{"formula": "trigonal LiTlZrF6", "sg": "P-31c", "xc": "HSE06", "theoretical minimum direct band gap [eV]": 6.85, "theoretical E_g^SOC [eV]": 6.42, "theoretical SOC-corrected minimum direct gap [eV]": 6.57}
{"formula": "tetragonal PdCu4Zn4", "sg": "I4/mmm", "xc": "r²SCAN", "ρλ product along the least favorable axis [×10⁻¹⁶ Ω m²]": 8.28}
{"formula": "orthorhombic TiV2Ru", "sg": "Immm", "xc": "r²SCAN", "plasma energy ħω_p [eV]": 5.29, "square root of the mean-square Fermi velocity [×10⁵ m/s]": 5.19, "figure of merit ρ_0λ [×10⁻¹⁶ Ω m²]": 9.47, "minimum plasma frequency [eV]": 4.30, "largest intraband plasma frequency [eV]": 5.73, "ρλ along the most favorable axis [×10⁻¹⁶ Ω m²]": 7.70}
{"formula": "orthorhombic AgAl4", "sg": "Immm", "xc": "r²SCAN", "volume per atom [Å³/atom]": 16}
{"formula": "tetragonal Pd2TiIn", "sg": "P4/mmm", "xc": "r²SCAN", "interband contribution to ε_2 at 3 eV": 12, "interband contribution to ε_2 at 5 eV": 12}
{"formula": "monoclinic C6H4CuN6O4", "sg": "C2/m", "xc": "r2SCAN+rVV10", "3d-projected electron count per Cu site in the occupied bands": 9.3, "centre of gravity of the occupied Cu 3d states with respect to the top of the valence band [eV]": -2.25, "2p-projected electron count per C site in the occupied bands": 2.6, "centre of gravity of the occupied C 2p states with respect to the top of the valence band [eV]": -5.24, "2p-projected electron count per O site in the occupied bands": 4.4, "centre of gravity of the occupied O 2p states with respect to the top of the valence band [eV]": -3.58}
{"formula": "FeAsO4", "sg": "P3121", "xc": "r2SCAN+U", "average spin moment per Fe atom including induced moments [Bohr magnetons]": 5}
{"formula": "MgIr7", "sg": "Fm-3m", "xc": "r²SCAN", "EFG V_zz (Mg) [×10²¹ V/m²]": 0.00}
{"formula": "La2HfIr4Ge3", "sg": "P-4m2", "xc": "r²SCAN", "Fermi-level density of states [per eV per atom]": 0.40}
{"formula": "hexagonal SmPdHg", "sg": "P-62m", "xc": "r²SCAN", "plasma energy ħω_p [eV]": 3.38, "square root of the mean-square Fermi velocity [×10⁵ m/s]": 3.76, "figure of merit ρ_0λ [×10⁻¹⁶ Ω m²]": 17.6, "minimum plasma frequency [eV]": 2.82, "largest intraband plasma frequency [eV]": 4.29, "ρλ along the most favorable axis [×10⁻¹⁶ Ω m²]": 11.8}
{"formula": "LaPaV2O8", "sg": "I-4", "xc": "r²SCAN", "size of the spin moment per protactinium atom with spin-orbit interaction included [Bohr magnetons]": 0.16, "total spin mag. moment incl. SO coupling [μB per formula unit]": 1.98}
{"formula": "monoclinic BaTe2 (barium ditelluride)", "sg": "C2/c", "xc": "r2SCAN+rVV10 shifted to the HSE06 gap", "n_∞": 3.42, "optical permittivity ε_opt": 11.7, "long-wavelength birefringence": 2.240, "refractive-index anisotropy at 589 nm": 0.595, "direct-transition absorption onset at α = 1 × 10⁴ cm⁻¹ [eV]": 1.21, "theoretical absorption onset relative to the band gap [eV]": 0.23}
{"formula": "monoclinic Sc2V4Ga3C3", "sg": "C2/c", "xc": "r²SCAN", "EFG V_zz (Sc) [×10²¹ V/m²]": 1.63, "asymmetry parameter of the electric field gradient at Sc": 0.62, "abs(C_Q) for Sc [MHz]": 8.70, "highest Sc NQR frequency [MHz]": 1.79}
{"formula": "triclinic C13H10Br2FNO", "sg": "P-1", "xc": "r2SCAN+rVV10", "nearest-neighbour bond length d(C–Br) [angstrom]": 2.00, "nearest-neighbour bond length d(H–Br) [angstrom]": 2.18}
{"formula": "monoclinic Ca2LaNbO6", "sg": "Pc", "xc": "r²SCAN", "average Bader volume of Ca [Å^3]": 11.7, "average Bader volume of La [Å^3]": 18.3, "average Bader volume of Nb [Å^3]": 8.8, "average Bader volume of O [Å^3]": 14.3}
{"formula": "monoclinic Ba2Sn3Ge2", "sg": "C2/m", "xc": "r²SCAN", "interband contribution to ε_2 at 3 eV": 18, "interband contribution to ε_2 at 5 eV": 6.5}
{"formula": "monoclinic LiTlFe2Br8", "sg": "C2/m", "xc": "r2SCAN+U+rVV10", "hole effective mass at 15° from [10−1] [mₑ]": 3.6, "hole effective mass along [010] [mₑ]": 4.3, "hole effective mass at 7° from [101] [mₑ]": 5.7}
{"formula": "Ag6HfF12", "sg": "R-3", "xc": "HSE06", "largest sphere-integrated Ag moment magnitude [Bohr magnetons]": 0.22}
{"formula": "orthorhombic Ti4PtC2", "sg": "Cmcm", "xc": "r²SCAN", "ρλ product along the least favorable axis [×10⁻¹⁶ Ω m²]": 38.7}
{"formula": "tetragonal Tl2CaP4O12", "sg": "I-4", "xc": "r2SCAN shifted to the HSE06 gap + spin-orbit coupling", "ordinary-ray index of refraction at a wavelength of 589 nm": 1.75, "refractive index for 589 nm light polarised parallel to the c-axis": 1.81}
{"formula": "monoclinic Li2CoFeO4", "sg": "C2/c", "xc": "r2SCAN+U", "nearest-neighbour bond length d(Co–O) [angstrom]": 1.95, "nearest-neighbour bond length d(Fe–O) [angstrom]": 2.01, "nearest-neighbour bond length d(Li–O) [angstrom]": 2.08}
{"formula": "tetragonal CoMnGaSe4", "sg": "P4122", "xc": "r²SCAN", "E_form [eV atom⁻¹]": -0.6}
{"formula": "ZnGa5", "sg": "Cmmm", "xc": "r²SCAN", "D_calc [g/cm3]": 6.67}
{"formula": "rhombohedral Co4ZnGa3", "sg": "R-3m", "xc": "r²SCAN", "B_0 [GPa]": 163}